Simulation summary

Mo1 S1 Te1 in P-3m1, #164, 2D slab, 2 layers by DFT-HSE06 → computed smallest valence-to-conduction band gap at the same k-point 1.941 eV
Al5 N2 P3(11-20) slab in R3m, #160, 5.4 Å film by DFT-r2SCAN → computed smallest valence-to-conduction band gap at the same k-point 1.010 eV